Calculated properties

oxygen vacancy (V_O) close to the interface between amorphous SiO2 and amorphous InGaZnO4, 5.9 Å into the amorphous SiO2 from interface 2, total charge 0, reaction: Si-Si + H2 → Si-H + H-Si | r²SCAN+rVV10 (remark: one path at one site in one model; may include a change elsewhere in the stack; not checked against measurements) | forward activation energy 2.48 eV | energy of the transition state relative to the final state 2.04 eV | total-energy change from initial to final state 0.44 eV
interface between Si2N2O and Si(001), Si dangling bond (backed by three Si, a centre of the Pb family) near the interface, 0.8 Å into the Si from interface 1, total charge 0, reaction: Si-H → bare Si + H in a nearby bond | HSE06 (remark: one path at one site in one model; this method missed its lab check) | forward activation energy 2.70 eV | energy of the transition state relative to the final state 0.88 eV | total-energy change from initial to final state 1.81 eV
silicon dangling bond back-bonded to three silicon atoms near the interface of Al2O3 with Si(001), 0.5 Å into the Si from interface 2, the lower (001) face of Si against Al2O3, total charge 0, reaction: Si-H → bare Si + H in a nearby bond | HISS (remark: one path at one site in one model; the same calculation in HSE06 missed its lab check) | forward activation energy 2.70 eV | energy of the transition state relative to the final state 0.86 eV | total-energy change from initial to final state 1.84 eV
near-interface regular Zn–O bond, a-Al2O3 on a-InGa3Zn2O8, 0.5 Å into the amorphous InGa3Zn2O8 from interface 2, total charge 0, reaction: among the atoms of Zn-O + H2O, a step that breaks O-Al, Al-O and O-H and forms In-O, O-Al and O-H | HISS (remark: one path at one site in one model; a more direct path may be much lower; not checked against measurements) | forward activation energy 0.54 eV | energy of the transition state relative to the final state 0.25 eV
dangling bond of C3≡Si• type near the SiO2 interface with both polar faces of 4H-SiC (model 3), 0.6 Å into the 4H-SiC from interface 1, the Si face, (0001), of 4H-SiC against SiO2, total charge +1, reaction: Si-H + H in a bond of the channel → bare Si + H2 | HSE06 (remark: one path at one site in one model; this method missed its lab check) | forward activation energy 1.10 eV | energy of the transition state relative to the final state 1.06 eV | total-energy change from initial to final state 0.05 eV
an N vacancy near the interface of Si3N4 on the polar faces of Al0.25Ga0.75N, 1.4 Å into the Al0.25Ga0.75N from interface 1, the metal face, (0001), of Al0.25Ga0.75N against Si3N4, total charge +1, reaction: the N vacancy + H2 → 2 H on its cations | r²SCAN (remark: one path at one site in one model; the start was held apart, and is no minimum; a doubtful saddle; no saddle lies above both ends; not checked against measurements) | forward activation energy 0.00 eV
a Ge dangling bond (backed by three Si) near the interface of SiO2 on relaxed Si0.75Ge0.25(001), 0.5 Å into the Si0.75Ge0.25 from interface 2, total charge +1, reaction: Ge-H + H on an anion → bare Ge + H2 | r²SCAN (remark: one path at one site in one model; the same calculation in HSE06 missed its lab check) | forward activation energy 0.33 eV | energy of the transition state relative to the final state 0.24 eV | total-energy change from initial to final state 0.09 eV
ordinary Si-Si bond near the interface between SiO2 and Si(001) (model 2), 1.9 Å into the Si from interface 1, total charge 0, reaction: Si-Si + H2 → Si-H + H-Si | RPBE (remark: one path at one site in one model; not checked against measurements) | forward activation energy 1.81 eV | energy of the transition state relative to the final state 1.69 eV | total-energy change from initial to final state 0.12 eV